Computed values

crystal & symmetry & case & functional & remark & vacuum work function [eV] & measured \\
\hline
Y$_3$Ru & No. 62 & (100)-oriented surface, 3.6 Å thick film & r2SCAN+rVV10 & - & 2.80 & - \\
Ag (elemental silver) & - & (001) slab, slab thickness of about 10 Å & RPBE & - & 3.99 & - \\
ZrCuSiAs & No. 129 & (100)-oriented surface, 9.1 Å thick film & DFT (r2SCAN) & - & 4.55 & - \\
RhGe (rhodium germanide) & - & (001) slab, thickness of about 10 Å, with substitution of the outermost Ge by Sb & rSCAN & - & 4.81 & - \\
GaInN2 & R-3m & (10-10) surface, 5.4 Å film & DFT-LDA & - & 4.82 & - \\
face-centered cubic titanium & - & (110)-oriented surface, 14.3 Å thick film & DFT (PBE) & - & 3.36 & Ti (hcp, P63/mmc): work function = 4.33 eV \\
C (carbon) & - & isolated sheet & DFT (PBEsol) & - & 4.31 & - \\
Nb2Cr2CN & P4mm & (110) surface, 8.5 Å film & RPBE & doubtful & 3.94 & - \\
SnCuO2 & P4mm & sheet, 1 layer & PBE+D3(BJ) & doubtful & 5.16 & - \\
HfTaTe$_4$ & No. 10 & isolated sheet, 2-layer stack & PBE+rVV10L & - & 4.51 & - \\
W$_5$Mo & No. 65 & (010)-oriented surface, 6.7 Å thick film & optB88-vdW & - & 5.08 & - \\
PtTe & R-3m & sheet, 1 layer & DFT (r2SCAN) & - & 4.75 & - \\
MnP (manganese phosphide) & - & (100) slab, thickness of about 8 Å, with substitution of the outermost P by As & DFT (PBE) & - & 4.83 & - \\
TiNiSi$_4$ & No. 166 & (11-20)-oriented surface, 7.3 Å thick film & DFT-LDA & - & 4.70 & - \\
fluorite-type Al2Cu & Fm-3m & (110) surface, 6.1 Å film & DFT (PBE) & - & 4.45 & - \\
HfWN$_2$ & No. 187 & (11-20)-oriented surface, 8.9 Å thick film & DFT (PBE) & - & 4.02 & - \\